Simulation summary

[r2SCAN] AuLi3S2 (No. 72), temperature: 300: largest principal value of the r2SCAN BTE lattice thermal conductivity tensor at 300 K = 3.75 W/m·K, isotope-pure κph at T = 300 K, averaged over directions (BTE, r2SCAN) = 3.24 W/m·K, four-phonon scattering rate of heat-carrying phonons normalized to their total rate at 300 K (Boltzmann equation, r2SCAN functional) = 11.9 %, Λ50 at 300 K (phonon BTE, r2SCAN) = 54.6 nm, lattice thermal conductivity along the a axis at 300 K from the Boltzmann transport equation with r2SCAN = 3.12 W/m·K, b-axis lattice thermal conductivity at 300 K from the Boltzmann transport equation with r2SCAN = 2.78 W/m·K
[r2SCAN+rVV10] MgCdGe2P4 (I-4): largest principal value of the r2SCAN BTE lattice thermal conductivity tensor at 300 K = 13.88 W/m·K
[r2SCAN+rVV10] BeHgTe2 (No. 122): largest principal value of the r2SCAN BTE lattice thermal conductivity tensor at 300 K = 1.75 W/m·K, increase in lattice thermal conductivity on isotopic purification at 300 K (dispersion-corrected r2SCAN) = 0.5 %
[r2SCAN+rVV10] InBiTe (No. 164), temperature: 300 (remark: without scattering by electrons): largest principal value of the r2SCAN BTE lattice thermal conductivity tensor at 300 K = 4.06 W/m·K, isotope-pure κph at T = 300 K, averaged over directions (BTE, r2SCAN) = 2.93 W/m·K, lattice thermal conductivity along the a axis at 300 K from the Boltzmann transport equation with r2SCAN = 4.06 W/m·K, b-axis lattice thermal conductivity at 300 K from the Boltzmann transport equation with r2SCAN = 4.06 W/m·K, κL along c at 300 K (r2SCAN-BTE) = 0.61 W/m·K
[r2SCAN] Si2BP (No. 122): largest principal value of the r2SCAN BTE lattice thermal conductivity tensor at 300 K = 164.60 W/m·K
[r2SCAN] Mn3OF5 (No. 65), temperature: 300 (remark: without scattering by spins): largest principal value of the r2SCAN BTE lattice thermal conductivity tensor at 300 K = 7.05 W/m·K, isotope-pure κph at T = 300 K, averaged over directions (BTE, r2SCAN) = 5.36 W/m·K, lattice thermal conductivity along the a axis at 300 K from the Boltzmann transport equation with r2SCAN = 4.66 W/m·K, b-axis lattice thermal conductivity at 300 K from the Boltzmann transport equation with r2SCAN = 4.38 W/m·K, κL along c at 300 K (r2SCAN-BTE) = 7.05 W/m·K
[r2SCAN+rVV10] Ga2SiTe (No. 122): largest principal value of the r2SCAN BTE lattice thermal conductivity tensor at 300 K = 12.75 W/m·K
[r2SCAN] low-temperature Ru2Ge3: largest principal value of the r2SCAN BTE lattice thermal conductivity tensor at 300 K = 3.19 W/m·K, ratio of polycrystalline to single-crystal lattice thermal conductivity for 50 nm grains at 300 K in r2SCAN = 66.7 %
[r2SCAN+rVV10] AgIn3As2S2 (P-4m2): largest principal value of the r2SCAN BTE lattice thermal conductivity tensor at 300 K = 2.27 W/m·K
[r2SCAN] ScAl(BO3)2 (R-3): largest principal value of the r2SCAN BTE lattice thermal conductivity tensor at 300 K = 22.80 W/m·K
[r2SCAN] Lu2CaO4 (No. 62): largest principal value of the r2SCAN BTE lattice thermal conductivity tensor at 300 K = 5.18 W/m·K
[r2SCAN] zincblende zinc polonide: largest principal value of the r2SCAN BTE lattice thermal conductivity tensor at 300 K = 10.38 W/m·K
[r2SCAN] zincblende beryllium telluride: largest principal value of the r2SCAN BTE lattice thermal conductivity tensor at 300 K = 77.26 W/m·K
[r2SCAN+rVV10] BeZn3S4 (No. 160): largest principal value of the r2SCAN BTE lattice thermal conductivity tensor at 300 K = 21.25 W/m·K
[r2SCAN] Zn2SeS (No. 160): largest principal value of the r2SCAN BTE lattice thermal conductivity tensor at 300 K = 17.76 W/m·K, r2SCAN gain in phonon thermal conductivity at 300 K with all elements monoisotopic = 5.1 %
[r2SCAN] SrBaO2 (No. 166): largest principal value of the r2SCAN BTE lattice thermal conductivity tensor at 300 K = 3.96 W/m·K
[r2SCAN+rVV10] HgCd4S5 (R3m): largest principal value of the r2SCAN BTE lattice thermal conductivity tensor at 300 K = 2.30 W/m·K
[r2SCAN] Cd2Si2AsP3 (No. 5): largest principal value of the r2SCAN BTE lattice thermal conductivity tensor at 300 K = 10.55 W/m·K
[r2SCAN+rVV10] MoTeS (No. 164): largest principal value of the r2SCAN BTE lattice thermal conductivity tensor at 300 K = 38.10 W/m·K
[r2SCAN+rVV10] Au3La3Sb4 (No. 220): largest principal value of the r2SCAN BTE lattice thermal conductivity tensor at 300 K = 1.60 W/m·K
[r2SCAN] Al4Y2Ca2O11 (No. 8): largest principal value of the r2SCAN BTE lattice thermal conductivity tensor at 300 K = 3.16 W/m·K
[r2SCAN] Mg3ZnO4 (Cm): largest principal value of the r2SCAN BTE lattice thermal conductivity tensor at 300 K = 41.40 W/m·K
[r2SCAN+rVV10] diphosphorus triselenide (No. 14): largest principal value of the r2SCAN BTE lattice thermal conductivity tensor at 300 K = 5.62 W/m·K
[r2SCAN+rVV10] Mg4RbP3 (No. 123): largest principal value of the r2SCAN BTE lattice thermal conductivity tensor at 300 K = 4.12 W/m·K
[r2SCAN] chalcopyrite copper aluminium disulphide: largest principal value of the r2SCAN BTE lattice thermal conductivity tensor at 300 K = 7.13 W/m·K, isotope-pure κph at T = 300 K, averaged over directions (BTE, r2SCAN) = 7.08 W/m·K, four-phonon scattering rate of heat-carrying phonons normalized to their total rate at 300 K (Boltzmann equation, r2SCAN functional) = 14.2 %, Λ50 at 300 K (phonon BTE, r2SCAN) = 318.9 nm, lattice thermal conductivity along the a axis at 300 K from the Boltzmann transport equation with r2SCAN = 7.13 W/m·K, b-axis lattice thermal conductivity at 300 K from the Boltzmann transport equation with r2SCAN = 7.13 W/m·K
[r2SCAN+rVV10] Ge2Te3 (C2), temperature: 300: largest principal value of the r2SCAN BTE lattice thermal conductivity tensor at 300 K = 0.66 W/m·K, isotope-pure κph at T = 300 K, averaged over directions (BTE, r2SCAN) = 0.57 W/m·K, four-phonon scattering rate of heat-carrying phonons normalized to their total rate at 300 K (Boltzmann equation, r2SCAN functional) = 20.9 %, Λ50 at 300 K (phonon BTE, r2SCAN) = 27.5 nm, lattice thermal conductivity along the a axis at 300 K from the Boltzmann transport equation with r2SCAN = 0.61 W/m·K, b-axis lattice thermal conductivity at 300 K from the Boltzmann transport equation with r2SCAN = 0.66 W/m·K
[r2SCAN+rVV10] wurtzite GaP (P63mc): largest principal value of the r2SCAN BTE lattice thermal conductivity tensor at 300 K = 114.10 W/m·K
[r2SCAN] SnHfO4 (No. 65): largest principal value of the r2SCAN BTE lattice thermal conductivity tensor at 300 K = 46.49 W/m·K